First-principles data

Compound & Space group & Functional & ΔEf [eV per atom] \\
\hline
RhCu2Se2S & C2/m & DFT-r2SCAN & -0.29 \\
Cu2Sc6O & P21/c & DFT-r2SCAN & -0.87 \\
Ti4Sn2CN & P-3m1 & DFT-r2SCAN & -0.98 \\
Zn4Pt15Co & P4/mmm & DFT-r2SCAN & -0.32 \\
C6H6CuIN2O & P21/c & r²SCAN+rVV10 & -0.06 \\
Zn6CaSi2 & P4/mmm & DFT-r2SCAN & -0.14 \\
Ti6Li2O13 & C2/m & DFT-r2SCAN & -3.17 \\
CuMgLa & Pmma & DFT-r2SCAN & -0.16 \\
PaKCs2S4 & P2/m & r²SCAN+rVV10 & -1.71 \\
ScCuSrTe2Se & Cmcm & r²SCAN+rVV10 & -1.44 \\
Zn3Au2RhZr3 & P-62m & DFT-r2SCAN & -0.56 \\
AlGa2Hf & I4/mmm & DFT-r2SCAN & -0.37 \\
IrCaSb2 & P4/nmm & DFT-r2SCAN & -0.63 \\
IrNi4 & I4/m & DFT-r2SCAN & 0.01 \\
Y8CP3Se3 & R-3m & DFT-r2SCAN & -1.68 \\
C11H13BrN2O2 & P21 & r²SCAN+rVV10 & -0.26 \\